Simulation summary

Calculations on the P-4m2 phase of Si₃Ge with cadmium substituted for 2.08% of its silicon atoms (7.5×10²⁰ dopants per cm³) (ordered alloy, periodic neutral dopants, site beside 2 Si and 2 Ge, undoped r2SCAN lattice, site symmetry mm2, no SOC) with LAK on r2SCAN geometries (remark: not checked against measurements; another form is close in energy, and other methods may prefer it; its carriers are neither clearly free nor bound; the valence band edge is ill-defined) yield a shift on doping of the fourth-lowest level into which the valence band edge splits (minority spin) of 0.634 eV and a spectral weight of the fourth-lowest level into which the valence band edge splits (minority spin) of 24 %.